compound	system	theory	remark	result
As₂Se₃ in non-crystalline form	one triplet O2 molecule, at the bottleneck in one periodic cell, closest contact 2.91 Å between O of the gas and As of the glass, opening centred 1.57 Å from the nearest atom of the undisturbed structure	PBE0-D3(BJ) on r2SCAN+rVV10 geometries	not checked against measurements; a learned potential made the glass; the search can miss sites where the gas takes an electron or reacts; one of the path's saddles is unconfirmed, so the barrier may be too low	ETS − E_gas for permeation (TS: highest point of the easiest path through the glass, gas: free-gas reference state) 0.70 eV; bottleneck energy of the easiest diffusion path through the glass, relative to the most stable site 0.86 eV
SnO₂ in non-crystalline form	one Kr atom, at one cell's bottleneck, in a ring of 5 Sn and 5 O atoms, centred 1.56 Å from the nearest atom of the undisturbed glass, closest contact Kr to O 2.45 Å	rev-vdW-DF2 on r2SCAN+rVV10 geometries	not checked against measurements; a learned potential made the glass; bonds of the glass change; a lower path may be missing	ETS − E_gas for permeation (TS: highest point of the easiest path through the glass, gas: free-gas reference state) 6.03 eV; bottleneck energy of the easiest diffusion path through the glass, relative to the most stable site 3.14 eV
amorphous La2Si2O7	one triplet O2 molecule, at one cell's bottleneck, in a ring of 4 La and 4 O atoms, centred 1.38 Å from the nearest atom of the undisturbed glass, closest contact O to O 2.40 Å	r2SCAN on r2SCAN+rVV10 geometries	not checked against measurements; a learned potential made the glass; bonds of the glass change; the search can miss sites where the gas takes an electron or reacts	ETS − E_gas for permeation (TS: highest point of the easiest path through the glass, gas: free-gas reference state) 1.97 eV; bottleneck energy of the easiest diffusion path through the glass, relative to the most stable site 1.20 eV
TiSi₂O₆ in non-crystalline form	one Ar atom, at one cell's bottleneck, in a ring of 3 Ti, 4 Si and 7 O atoms, centred 2.19 Å from the nearest atom of the undisturbed glass, closest contact Ar to O 2.59 Å	r2SCAN on r2SCAN+rVV10 geometries	not checked against measurements; a learned potential made the glass	ETS − E_gas for permeation (TS: highest point of the easiest path through the glass, gas: free-gas reference state) 1.71 eV